First-principles data

When the reaction Co(EtCp)2* + H* → Co(EtCp)* + EtCpH* on Si-terminated CoSi2(111) (EtCpH: 1-ethylcyclopentadiene) is calculated with harmonic transition-state theory on optB88-vdW//rev-vdW-DF2 (remark: the same calculation in rev-vdW-DF2 missed its lab check on barriers; the path may rise further; only an estimate, as no saddle converged), the log₁₀(k1/s⁻¹), forward step, per site with θ = 1 for each adsorbed reactant, T = 200 °C is -8.6, the log₁₀(k1/s⁻¹), forward step, per site with θ = 1 for each adsorbed reactant, T = 300 °C is -4.7, the log₁₀(k1/s⁻¹), forward step, per site with θ = 1 for each adsorbed reactant, T = 400 °C is -2.0 and the log10 of the reverse reaction rate per site in s⁻¹ at unit coverages and 300 °C is -13.0.
When the aqueous cleavage of the Si-Ge bond of SiH3-GeH3 (a cluster model of SiGe) by F⁻ (3 further explicit waters, etchant at 1 mol/L, associative path) is calculated with ωB97M-V/C-PCM//B3LYP-D4 (remark: this method missed its lab check), the relative Gibbs energy of the pre-reactive complex (25 °C, separated reactants as zero) is 43.9 kJ/mol, the Gibbs free energy of the first transition state (Si-F bond formation) relative to the separated reactants at 25 °C is 46.4 kJ/mol, the relative Gibbs energy of intermediate 1 (adduct, 25 °C, separated reactants = 0) is 35.7 kJ/mol, the ΔG(separated reactants → Int2) at 25 °C, with the bond cleaved and a new substituent on the central atom is 53.4 kJ/mol, the free-energy change for forming the third intermediate (cleaved bond, new group at the reaction centre) from the separated reactants at 25 °C is 45.4 kJ/mol and the Gibbs free energy change at 25 °C from the separated reactants to transition state 4 (H-transfer step) is 59.9 kJ/mol.
We ran CCSD(T)//ωB97X-D3(BJ) on the splitting of a free ZnHF molecule into neutral ZnF and H fragments (remark: not checked against measurements) and found that its BDE(0 K) is 3.48 eV.
When an adlayer of atomic Nb on Si-terminated NbSi2(10-12) (1.53 nm² cell) is calculated with rev-vdW-DF2 (remark: the surface itself rearranges; lies above a mixture of thinner and denser layers in rev-vdW-DF2), the φ (coverage 2.6 nm⁻²) is 4.21 eV and the Bader net charge per adsorbed species (mean) at 2.6/nm² is 0.62 e.
When the reaction N-HfCl3* + N2H4 → N-HfCl2(NHNH2)* + HCl (co-reactant's ligand exchange; following N-H* + HfCl4 → N-HfCl3* + HCl; the grafted Hf is bonded to one N and three NH2 of the surface) on β-Si3N4(0001) with 6.0 NH2 and 6.0 NH per nm² (1.50 nm² cell) is calculated with r2SCAN+rVV10 (remark: not checked against measurements), the adsorption energy before reaction (negative if bound) is -0.72 eV, the E(separated products) − E(separated reactants) is 0.91 eV, the energy change from the separated reactants to the separated products, at the energetically preferred site found is 0.84 eV, the E(adsorbed products) − E(separated reactants), before desorption is 0.19 eV and the E_des of the gaseous product is 0.72 eV.
We ran RPBE//rev-vdW-DF2 on the reaction 2 AlH3(N(CH3)3)(g) + MoO2Cl2(g) → Mo(s) + 2 AlCl(g) + N(CH3)3(g) + HCN(g) + 2 CO(g) + 7 H2(g) (remark: this method missed its lab check, putting depositions too far uphill) and found that its E_elec(products) − E_elec(reactants) is 6.48 eV, its ΔrG at 200 °C, pi = 1 bar for every gas is -1.09 eV, its ΔrG at 300 °C, pi = 1 bar for every gas is -2.43 eV and its ΔrG at 400 °C, pi = 1 bar for every gas is -3.77 eV.
When TaCl5 adsorbed on a full inhibitor layer of butanethiol (bound by BuSH → C4H9S* + ½ H2; 6.1 per nm²) on clean Cu(111) (cell footprint 1.48 nm², gas pressure set to 10 Pa) is calculated with transition-state theory on rev-vdW-DF2//r2SCAN+rVV10 (remark: not checked against measurements; with estimated vibrations), the lg θeq for molecular adsorption at 400 °C, with no reactions considered is -10.2.
We ran rev-vdW-DF2//r2SCAN+rVV10 on the reaction Ru(EtCp)(NC4H4) → Ru(EtCp)* + NC4H4* (Ru(EtCp)(NC4H4) = (ethylcyclopentadienyl)(pyrrolyl)ruthenium) on bare W(110) (1.13 nm² cell) (remark: not checked against measurements) and found that its energy change from isolated reactants to adsorbed products, surface annealed is -4.63 eV.
When CH3C(O)O adsorbed on the Rh (111) facet is calculated with rev-vdW-DF2, the net QTAIM charge on the adsorbate is -0.49 e, the ΔWF on adsorption, 1.01 nm² per adsorbate is -0.60 eV and the highest harmonic vibrational frequency of the adsorbate is 3072 cm-1.
When the aqueous conversion of [In(C6H4O2)(H2O)4]⁺ (octahedral, singlet, ligand bound by 2 phenolic O) to [In(C6H5O2)(OH)(H2O)4]⁺ (octahedral, singlet, ligand bound by 1 phenolic O, protonated at phenolic O) (balanced by liquid water; ligand, in any protonation state: catecholate) is calculated with LC-ωPBE-D3(BJ)/SMD//B3LYP-D4 with no outer waters (remark: not checked against measurements), the standard-state Gibbs free energy change (25 °C) is 24.4 kJ/mol.
When a surface Si atom (bonded to F and 3 O, and to N of the adsorbate; 1.2 Å below the adsorbate-free surface's top heavy atom) beside intact adsorbed SiMe3(NMe2) on (101) facet of SiO2 in the α-cristobalite phase capped with 4.9 F per nm² (at a coverage of 0.61/nm²) is calculated with r2SCAN+rVV10, the bonded Si–F distance is 1.62 Å, the minimum bond distance r_min(Si–O) is 1.64 Å, the longest Si–O bond is 1.70 Å and the silicon–nitrogen bond distance to the adsorbate is 2.07 Å.
When CHNH2* → CNH2* + H* on the Si/Ti-terminated C54-TiSi2(131) surface (lattice parameters a < b < c) is calculated with RPBE//rev-vdW-DF2, the activation energy from the adsorbed reactant is 0.79 eV.
We ran r2SCAN + Boltzmann transport on ditantalum silicide in I4/mcm (remark: this method missed its lab check) and found that its a-axis phonon-limited resistivity at 673 K is 104 μΩ-cm, its phonon-limited electrical resistivity along c at 673 K is 64.8 μΩ-cm and its direction-averaged phonon-limited resistivity at 673 K is 86.8 μΩ-cm.
We ran r2SCAN+rVV10 on pyrrole adsorbed on Co(0001), with a full layer of H in fcc hollows (1.19 intact molecules per nm²) and found that its net atoms-in-molecules (Bader) charge on the adsorbate is 0.06 e, its adsorbate-induced work function change is -0.26 eV and its absolute net spin population of the adsorbate from Hirshfeld analysis is 0.02 μ_B.
When TiO2 in the rutile structure with Sc on 1 of the Ti sites and Li on 1 of the interstitial sites in 8 formula units (minimum-energy configuration among those examined, no residual stress, sp. gr. P1, rutile parent-cell axes (a ≤ b)) is calculated with r2SCAN+rVV10 (remark: not checked against measurements; functionals disagree on whether it's polar; undoped rutile TiO2 comes out much too soft; includes local shifts around the defects), the mean polar displacement Δ_Ti along a is 0.009 Å, the b component of the average Ti polar displacement is 0.021 Å and the c component of the average Ti polar displacement is 0.007 Å.
When Cl at an interstitial site (Cl_i) in Al3Y in P6_3/mmc is calculated with GGA-PBEsol (remark: not checked against measurements), the ΔEf relative to the most stable Cl site (Al-rich limit set by E_f = 0 for a native defect) is 0.64 eV, the ΔEf relative to the most stable Cl site (Y-rich limit set by E_f = 0 for a native defect) is 1.53 eV and the formation energy above that of the most favorable Cl site, for chemical potentials at the middle of their allowed range is 1.02 eV.
When the gas-phase dissociative ionization e⁻ + RhO2 → RhO + O⁺ + 2 e⁻ is calculated with ωB97M-V//ωB97X-D3(BJ) (remark: not checked against measurements; unsure, as CCSD(T) disagrees), the thermochemical onset at 0 K is 17.52 eV.
We ran harmonic transition-state theory on r2SCAN+rVV10//rev-vdW-DF2 on the surface reaction Al(CH3)3Cl* → Al(CH3)3* + Cl* on the Al-terminated γ-TiAl(110) surface (remark: the same calculation in rev-vdW-DF2 missed its lab check on barriers; only an estimate, as no saddle converged; the slab's lower magnetic state isn't used) and found that its log10 of the rate constant of the forward reaction in s⁻¹ at 200 °C is 7.5, its log10 of the rate constant of the forward reaction in s⁻¹ at 300 °C is 8.4, its log10 of the rate constant of the forward reaction in s⁻¹ at 400 °C is 9.1 and its log10 of the reverse reaction rate per site in s⁻¹ at unit coverages and 300 °C is 5.8.
We ran r2SCAN-D4//ωB97X-D3(BJ) on the gas-phase electron-impact dissociative ionization Sc(NH2) + e⁻ → NH2⁺ + Sc + 2e⁻ (remark: not checked against measurements) and found that its thermochemical onset at 0 K is 14.88 eV.
When an O atom (neighbours Zn at 2.01 Å (which has 4 O), In at 2.09 Å (6 O), In at 2.13 Å (6 O), In at 2.35 Å (6 O)) in amorphous indium zinc oxide with an atomic In:Zn ratio of 5:1 (non-defective cell, melt-quench realization 1) is calculated with HSE06 ΔSCF on r2SCAN geometries (remark: not checked against measurements; a learned potential made the glass), the ΔEB(O 1s) with respect to the pristine-film O average is 0.08 eV.
We ran r2SCAN+rVV10 on Y-doped tetragonal (P42/nmc) ZrO2 with Y on 6.25% of cation sites and compensating vacancies on 1.56% of O sites (fully relaxed Zr30Y2O63 supercell, one special quasi-random structure) and found that its unit-cell volume per cation site is 33.69 Å³.
When F at an interstitial site (F_i) in germanium (ground-state configuration in each charge state) is calculated with HSE, the E_f(strained) − E_f(unstrained) for q = -1 at EF = E_VBM, hydrostatic ΔV/V0 = -1.5% is 43 meV, the E_f(strained) − E_f(unstrained) for q = -1 at EF = E_VBM, hydrostatic ΔV/V0 = +1.5% is -40 meV, the ΔEf at -2% biaxial strain in the (001) plane, lowest-energy defect orientation, q = -1, EF = E_VBM is -25 meV, the ΔEf at +2% biaxial strain in the (001) plane, lowest-energy defect orientation, q = -1, EF = E_VBM is -246 meV, the formation enthalpy change of the defect in charge state -1 with uniaxial loading along [110] to -1% strain, preferred orientation, Fermi energy at the valence-band edge is -51 meV and the formation enthalpy change of the defect in charge state -1 with uniaxial loading along [110] to +1% strain, preferred orientation, Fermi energy at the valence-band edge is -61 meV.
We ran r2SCAN on r2SCAN+rVV10 geometries on reacted SnCl4 (split into Cl2Sn (on Ni and Si) and 2 × Cl (on Si)) on clean NiSi(010) surface (indexed in Pnma with b as the shortest axis) (at a coverage of 0.89/nm²) (remark: the thin slab distorts; the surface is metastable, as it has a lower form; other products may be lower) and found that its work function after adsorption is 5.05 eV.
When the gas-phase reaction IrCp(chd) → Ir(chd) + Cp (chd: 1,3-cyclohexadiene) is calculated with a collision-limit estimate on ωB97M-V//PBE0-D3(BJ) (remark: not checked against measurements), the log10 of an upper bound on the high-pressure rate constant in s⁻¹ at 200 °C is -37.7, the log10 of an upper bound on the high-pressure rate constant in s⁻¹ at 300 °C is -27.4 and the log10 of an upper bound on the high-pressure rate constant in s⁻¹ at 400 °C is -20.2.